## hydrogen interstitial close to the amorphous HfO2/amorphous In2O3 interface, 1.7 Å inside a-In2O3 from interface 2, coordinated by 1 O (q = +1) or 2 In (q = -1)
HISS results
remark: one site in one model; shallow levels aren't counted
stable charge state across the a-In2O3 band gap: 1 e